Computed values

rev-vdW-DF2 run on fluorine adatom defect on an unsupported 2H-WSe2 monolayer with 2% in-plane biaxial tensile strain (remark: not checked against measurements) finished: neutral defect formation energy referenced to F2 gas = -0.74 eV
rev-vdW-DF2 run on Bi substituting for Mo in free-standing monolayer 2H-MoSe2 (remark: not checked against measurements) finished: formation energy when neutral (from solid Bi and bcc Mo) = 5.00 eV